Calculated properties

According to PBEsol+D3, Cd₂AsBr (I4̄2d) has a hole mass (harmonic mean over directions) of 0.703 m_e.
According to PBEsol, NbTi₂Ge₂Si₄ (C222) has an energy of formation of -0.60 eV/atom.
According to MS0, GaRh₃ (Pm3̄m) has a volume of 13.6 Å³/atom.
At the r2SCAN level, NaTlTe2 (P-6m2) shows a volume of 36.1 Å³/atom.
At the PBEsol level, InSrClBr₂ (P2₁/m) (-1.2% (001) biaxial strain) shows a static permittivity of 11.9.
According to MACE-MPA-0 (machine-learned potential), zircon-type VScO₄ (under 4 GPa pressure) has a lowest optical phonon at the zone centre (negative if imaginary) of 109.0 cm⁻¹.
At the rVV10 level, TiHf₂Se₆ (R3̄) (-3% (0001) biaxial strain) shows a volume of 23.7 Å³/atom.
At the PBEsol level, Zn₂SnK₂Te₄ (C2/m) shows a hole mass (harmonic mean over directions) of 0.485 m_e, a shear modulus (Hill average) of 12.57 GPa, a Young's modulus (Hill average) of 31.95 GPa, a Poisson's ratio (Hill average) of 0.271 and a longitudinal speed of sound in a polycrystal of 2.865 km/s.
According to LAK, ZrHfCa₂P₄ (P2/m) (remark: doubtful: it includes the strain energy of another functional's geometry) has an energy of formation of -1.40 eV/atom.
According to optB86b-vdW, BiRh₂Ti₂As (P4̄m2) has an energy of formation of -0.64 eV/atom.
According to HSEsol, LiCaSr (P4/nmm) has a volume of 41.0 Å³/atom.
According to EDIP (force field), open-framework Si (Si24) has a lowest optical phonon at the zone centre (negative if imaginary) of 17.46 cm⁻¹.